Simulation summary

crystal; symmetry; system; theory; remark; result
Al7Ba2Mg; P-4m2; neutral missing barium atom (v_{Ba}), 30-atom supercell; HSE06; -; density of states within about 0.4 eV of the Fermi energy 0.289 states/eV per atom
Pd9YZr2; P4/mmm; neutral missing palladium atom (v_{Pd}) (site 2 of 4), 24-atom supercell; r2SCAN+rVV10+SOC; -; density of states within about 0.4 eV of the Fermi energy 0.137 states/eV per atom
Pd5S2; P-1; palladium-site copper (Cu_{Pd}) (10-fold site), 1 out of 20; PBEsol; doubtful: the average over energy may be far from the value at the Fermi level itself, and can even change the other way; density of states within about 0.4 eV of the Fermi energy 0.583 states/eV per atom
Ni5GeS2; I4/mmm; -; r2SCAN+rVV10; -; density of states within about 0.4 eV of the Fermi energy 0.574 states/eV per atom
AlMo5PtRu; Pmm2; platinum-site silver (Ag_{Pt}), 1 out of 4; PBEsol; -; density of states within about 0.4 eV of the Fermi energy 0.618 states/eV per atom
SeTe7V3W; Cm; -; SOGGA11; doubtful; "density of states within about 0.4 eV of the Fermi energy 0.495 states/eV per atom; spin polarization ratio near the Fermi energy 1.68 %; maximum atom-resolved spin moment 0.830 μB"
AuTa3V8; P3m1; neutral missing tantalum atom (Va_{Ta}) (next to 1 Au, 3 Ta and 12 V), 36-atom supercell; r²SCAN; -; density of states within about 0.4 eV of the Fermi energy 1.016 states/eV per atom
AgCuLaY; P4mm; copper-site zinc (Zn_{Cu}), 1 out of 8; HSE06; -; density of states within about 0.4 eV of the Fermi energy 0.684 states/eV per atom
Sn2TiTe2Se4; C2/m; -; rev-vdW-DF2; -; "density of states within about 0.4 eV of the Fermi energy 0.636 states/eV per atom; ΔE_mix vs. P-31m Sn2TiSe6 and P-31m Sn2TiTe6 6.064 meV atom⁻¹"
Ag5Au5Sn2; C2/m; -; r²SCAN; -; density of states within about 0.4 eV of the Fermi energy 0.270 states/eV per atom
Y5Ge3; P63/mcm; Au substituting for Ge, 1 in 12; r2SCAN+rVV10; -; density of states within about 0.4 eV of the Fermi energy 0.593 states/eV per atom
Ba3SnN; Pm-3m; neutral Sn interstitial, 40-atom cell; HSE06; -; density of states within about 0.4 eV of the Fermi energy 0.696 states/eV per atom
Ge2Mg2SrZn2; R-3m; -; r²SCAN; -; density of states within about 0.4 eV of the Fermi energy 0.186 states/eV per atom
Ni2PtS3Te3; R3; -; rev-vdW-DF2; -; density of states within about 0.4 eV of the Fermi energy 0.455 states/eV per atom
GeSi5VW2; I4mm; neutral silicon antisite on the germanium site (Si_{Ge}), 36-atom supercell; r²SCAN; -; density of states within about 0.4 eV of the Fermi energy 0.245 states/eV per atom
Cu2RuSc8; P-1; neutral missing scandium atom (v_{Sc}) (next to 1 Cu and 1 Ru), 33-atom supercell; HSE06; doubtful: a label or description may not fit the structure that was computed; density of states within about 0.4 eV of the Fermi energy 0.583 states/eV per atom
ZrTa2WC4; I-4m2; neutral Zr vacancy, 32-atom cell; HSE06; -; density of states within about 0.4 eV of the Fermi energy 0.206 states/eV per atom
CV2; P-3m1; vanadium-site tin (Sn_{V}), 1 out of 18; vdW-DF-cx; -; density of states within about 0.4 eV of the Fermi energy 0.581 states/eV per atom
Ga4Pd3PtSr2; P-4m2; -; HISS; -; density of states within about 0.4 eV of the Fermi energy 0.395 states/eV per atom
Sr8Pd12Cu4SnSb15; Imm2; -; SOGGA; -; density of states within about 0.4 eV of the Fermi energy 0.406 states/eV per atom
Ge2Ir2La; P4/nmm; neutral missing germanium atom (v_{Ge}) (5-fold site), 30-atom supercell; HSE06; -; density of states within about 0.4 eV of the Fermi energy 0.417 states/eV per atom
Ir3Pt; P4/mmm; platinum-site palladium (Pd_{Pt}), 1 out of 8; r²SCAN; -; density of states within about 0.4 eV of the Fermi energy 1.018 states/eV per atom
sudovikovite (platinum diselenide); -; platinum-site lithium (Li_{Pt}), 1 out of 9; rVV10; -; density of states within about 0.4 eV of the Fermi energy 0.344 states/eV per atom
BaSb2Zn2; I4/mmm; antimony-site tellurium (Te_{Sb}), 1 out of 10; PBEsol; -; density of states within about 0.4 eV of the Fermi energy 0.165 states/eV per atom